DFT results

At the DD-RSH-CAM level, Na on Ca's site in CaF2 (space group Fm-3m) shows a distance from the Na atom to its nearest neighbour, F (charge +1) of 2.23 Å, a displacement of the Na atom from the lattice site (charge +1) of 0.21 Å, a distance from the Na atom to its nearest neighbour, F (charge 0) of 2.25 Å, a displacement of the Na atom from the lattice site (charge 0) of 0.27 Å, a distance from the Na atom to its nearest neighbour, F (charge -1) of 2.45 Å and a displacement of the Na atom from the lattice site (charge -1) of 0.01 Å. According to r²SCAN, a sodium interstitial defect (Naᵢ) in trigonal yttrium oxide fluoride (remark: this charge state isn't settled) has a distance from the Na atom to its nearest neighbour, F (charge -1) of 2.25 Å.